According to PBEsol on HSE06 geometries, the P self-interstitial in ZB indium monophosphide (charge +2, spin 1/2, about C3v symmetry, nucleus: P with 4 In at 2.56 to 2.57 Å, 3.19 Å from the atom with the most spin) (remark: this charge is never the stable one; the isotropic part lacks core polarization; in a test radical the isotropic part was over 25% off the all-electron value) has an isotropic ³¹P hyperfine coupling constant of 80.9 MHz and a b(³¹P) (A∥ = a + 2b) of 3.52 MHz.